Within r²SCAN+U, CuCdMn$_2$O$_6$ in C2/m, no. 12 (temperature: 300) (remark: without scattering by spins) is found to have a maximum directional κ$_L$ at room temperature from the r2SCAN+U phonon Boltzmann transport equation of 10.34 W/mK, a directionally averaged isotopically pure lattice thermal conductivity κ$_{lat}$ at room temperature from the Boltzmann transport equation with r²SCAN+U of 8.89 W/mK, an a-axis lattice thermal conductivity κ$_{lat}$ at room temperature (r2SCAN+U, phonon BTE) of 10.28 W/mK, a b-axis lattice thermal conductivity κ$_l$ at room temperature from Boltzmann transport theory at the r²SCAN+U level of 10.07 W/mK and a c-axis lattice thermal conductivity at room temperature from the Boltzmann transport equation with r2SCAN+U of 6.87 W/mK.
Within Boltzmann equation in r²SCAN, Au4GeO4 in P42/n is found to have a ratio of coherence conductivity κ$_c$ to total lattice thermal conductivity κ$_L$ at room temperature (BTE with the r2SCAN functional) of 5.98 %, a ratio of maximum to minimum directional lattice thermal conductivity at room temperature from the Boltzmann transport equation with the r2SCAN functional of 1.36, a 300 K lattice thermal conductivity (LTC) in the lowest-κ direction from r2SCAN Boltzmann transport calculations of 1.81 W/mK, a ⟨Γ/ω⟩ (phonon BTE, r2SCAN, 300 K) of 1.51 % and a mean κ$_{lat}$ at room temperature obtained by solving the phonon Boltzmann equation with r2SCAN force constants of 2.25 W/mK.
YTaN2 in Pnma was studied in DFT-r2SCAN, where its calculated density equals 9.86 g/cm³, its formation energy ΔE$_{cp}$ relative to the most competing phases equals 26 meV/atom, its cohesive energy per atom equals 7.05 eV per atom and its density of states at the Fermi energy equals 0.10 per eV per atom.
dihafnium selenide in P6$_3$/mmc, no. 194 was studied in Meep, on r²SCAN, where its wire-grid PER at 365 nm equals 29.9 dB and its transmission of the wire grid at 365 nm equals 65 %.
Within r²SCAN+rVV10, Sb$_3$TeSe$_2$ in P-3m1, no. 164 is found to have a volume of 29 Å³ per atom.
Within DFT-HSE06, ordered SrSe$_{0.5}$S$_{0.5}$ in R-3m, no. 166 is found to have a calculated minimum direct energy gap of 3.76 eV.
As measured, TiNiSn (F-43m) has a thermal conductivity of 6.9 W/(m K) (half-Heusler, 298 K, lattice part, as cast, electronic part subtracted by Wiedemann-Franz). Within Boltzmann equation in PBEsol, half-Heusler TiNiSn in F-43m (temperature: 300, grain: 20) is found to have a mean κ$_L$ at room temperature (BTE, PBEsol) of 17.33 W/mK, a smallest eigenvalue of κ$_{lat}$ (PBEsol, phonon BTE, T = 300 K) of 17.33 W/mK, a lattice thermal conductivity anisotropy κ$_{max}$/κ$_{min}$ at room temperature (PBEsol, BTE) of 1.00, a phonon ⟨Γ/ω⟩ at room temperature (PBEsol, BTE) of 0.61 %, a relative contribution of phonon coherences to the lattice thermal conductivity at room temperature (BTE, PBEsol) of 0.47 % and a PBEsol mean LTC in 20 nm grains at room temperature from Boltzmann transport theory of 4.15 W/mK.
Within r²SCAN+DMFT at 600 K with a fixed double counting, paramagnetic, from the conductivity under 0.5 eV, Fe$_6$Ga$_2$B in Fm-3m, no. 225 (double counting: fixed, bands: r2scan, kelvin: 600, wavelength: 5000) is found to have a plasma energy from the DMFT conductivity integrated up to 0.5 eV of 4.22 eV.
the BaZnSn$_3$ (100) surface in I4mm, no. 107 was studied in DFT-r2SCAN, where its work function Φ equals 3.7 eV.
As2Se in P-3m1 was studied in r²SCAN+D4, where its E$_f$ equals 0.0 eV per atom.
CrSi2-type HfSn$_2$ was studied in r²SCAN+rVV10, where its calculated density equals 10.47 g/cm³, its formation energy ΔE$_{cp}$ relative to the most competing phases equals -36 meV/atom, its cohesive energy per atom equals 4.86 eV per atom and its density of states at the Fermi energy equals 0.38 per eV per atom.
RbDyO$_2$ in R-3m, no. 166 was studied in AMSET (on r²SCAN's bands), where its electron mobility in the photodiode equals 32.5 cm²/Vs and its hole mobility in the photodiode equals 4.3 cm²/Vs.
Within HSE06+D3, Ba5Ti2N6 in P-1 is found to have a calculated minimum direct energy gap of 2.57 eV, a calculated density of 5.84 g/cm³ and a formation energy ΔE$_{cp}$ relative to the most competing phases of -42 meV/atom.
Within r²SCAN+rVV10, Ag2HgSiTe4 in I-42m is found to have an E$_f$ of -0.1 eV per atom.
NaMgAs in P4/nmm, no. 129 was studied in DFT-r2SCAN, where its calculated density equals 2.96 g/cm³, its formation energy ΔE$_{cp}$ relative to the most competing phases equals -96 meV/atom and its cohesive energy per atom equals 2.68 eV per atom.
Experiment gives In2Se3 (phase not stated) a smallest direct gap of 1.42 eV (direct). indium(III) selenide in P-3m1, no. 164 was studied in DFT-HSE06, where its calculated minimum direct energy gap equals 1.17 eV.
Within BSE on r²SCAN, NbSbO5 in C2/c is found to have a linear dichroism in O K-edge XAS of 2.19 Mb and a Bethe-Salpeter exciton binding energy E$_b$ of the first O 1s absorption peak of -0.2 eV.
Within r²SCANh, ordered PbZr$_{0.5}$Ti$_{0.5}$O$_3$ in P4mm, no. 99 is found to have a volume of 14 Å³ per atom.
Within DFT-r2SCAN, ScNbNi$_2$Pb$_2$ in R3m, no. 160 is found to have a shear modulus of 66 GPa and an E of 166 GPa.
Within r²SCAN+rVV10, La$_3$O$_3$Se in R-3, no. 148 is found to have a volume of 22 Å³ per atom.
Bi$_4$Te$_2$Se in R-3m, no. 166 was studied in DFT (LDA), where its volume equals 31 Å³ per atom.
Within AMSET without the carriers' screening of phonons (r²SCAN's bands fitted to HSE06's, with spin-orbit coupling), cubic sodium selenoantimonate is found to have an n-type carrier mobility at 600 K computed with AMSET of 6 cm²/Vs, a peak n-type thermoelectric power factor S²σ at 600 K from AMSET of 1.4 μW/(cm K²), a thermoelectric power from AMSET for 10¹⁹ electrons/cm³ at 600 K of -305 μV K⁻¹, a ZT at optimal n-type doping (T = 600 K, assumed κ$_L$) of 0.08, an electron drift mobility along the second-best axis at T = 600 K from AMSET of 6 cm²/Vs and an intrinsic electron–polar-phonon scattering rate at 600 K of 396.3 per ps.
Within DFT-r2SCAN, LiY2TlO in P4/mmm is found to have a volume of 19 Å³ per atom.
copper zinc silicon sulfide in Pmn2$_1$, no. 31 (bands: hse06, direction: fastest, kelvin: 300, field: 100, length: 50, height: 0.1) was studied in ensemble Monte Carlo (on r²SCAN's valleys corrected by HSE06, with an input set by hand) (remark: with an input chosen by hand), where its Monte Carlo electron mobility along the field equals 510 cm²/Vs.
CuSi in Immm, no. 71 was studied in DFT-r2SCAN, where its minimum over directions of the phonon-limited resistivity ρ at room temperature (r2SCAN, with SOC correction if any) equals 6.75 μΩ-cm and its density × phonon-limited electrical resistivity at room temperature equals 41.1 μΩ cm g/cm³.
Within DFT-r2SCAN, orthorhombic zinc monoarsenide (temperature: 600, carriers: electrons, doping: 19) is found to have an AMSET n-type PF_best/PF_worst at 600 K and the optimal doping for the best axis of 1.4, a ZT at optimal n-type doping (T = 600 K, assumed κ$_L$) of 1.53, an electron DP constant of 2.6 eV and an optical dielectric constant (AMSET input) of 16.4.
Within DFT-r2SCAN, Cr$_3$GaC$_2$ in P6$_3$/mmc, no. 194 is found to have a K$_0$ of 150 GPa.
rhombohedral SmSc(BO3)2 in R-3, #148 was studied in DFT-HSE06, where its volume equals 11 Å³ per atom.
Within DFT-r2SCAN, the SrCaZn (104) surface in P4/nmm, no. 129 is found to have an E$_{surf}$ of 0.6 J/m^2.
Within r²SCAN+rVV10, the B20 manganese monosilicide (110) surface is found to have a work function Φ of 5.0 eV.
the Sc$_4$Ni$_3$Al$_{16}$ (102) surface in P4/mmm, no. 123 (non-spin-polarized) was studied in DFT-r2SCAN, where its E$_{surf}$ equals 1.5 J/m^2.
TiTcSn$_4$ in I4/mcm, no. 140 was studied in DFT-r2SCAN, where its K$_0$ equals 105 GPa.